- Pd2CsP2 in #63: PBEsol density 5.64 g/cm^3, N(EF) 0.28 per eV per atom
- RaMg2FeH8 in P-3m1: r²SCAN incompressibility 54 GPa
- Hg2As3Br in #15: r2SCAN+rVV10 volume 25.4 Å3/atom
- BeSiO3 in #15: r²SCAN magnetic moment per atom 0.00 μB/atom
- ZnTe in #181: PBE magnetic moment per atom 0.00 μB/atom
- Al2CdGeN4 in #121: r²SCAN formation energy from the elements -0.81 eV atom⁻¹
- GaFeMnO4 in #74, transition: Curie: r2SCAN linear response, Monte Carlo linear-response Curie temperature TC 468 K; vs measured: GaFeMnO4 (spinel, Fd-3m): Curie temperature = 223 K
- CaI2 in I41/amd: r2SCAN+rVV10 density 3.94 g/cm^3, energy relative to competing phases 57 meV per atom, E_coh 3.50 eV atom⁻¹; vs measured: CaI2 (P-3m1): density = 3.96 g/cm³ (288 to 298 K), cohesive energy = 224.7 kcal/mol, or 3.248 eV per atom
- Li2MgF4 in Imma: r²SCAN formation energy from the elements -3.43 eV atom⁻¹
- Ni3Cd2F15 in #1: r2SCAN+U density 4.74 g/cm^3, energy relative to competing phases 42 meV per atom
- WMn in Pm-3m: PBE density 14.63 g/cm^3, E_coh 6.01 eV atom⁻¹, N(EF) 1.24 per eV per atom
- BiAuCa2 in #225: PBE formation energy from the elements -0.84 eV atom⁻¹